Calculations on a neutral nitrogen interstitial defect (N_i) in Ag14GaGe (Amm2) (supercell of 32 atoms) with HISS yield a density of electronic states g(E) within roughly 0.4 eV on either side of the Fermi level of 0.219 states/eV per atom.

Calculations on gallium incorporated on the antimony sublattice (Ga_Sb) in Pd6Ge2Sb (P31m) (site fraction 1/6) with BEEF-vdW yield a density of electronic states g(E) within roughly 0.4 eV on either side of the Fermi level of 0.209 states/eV per atom.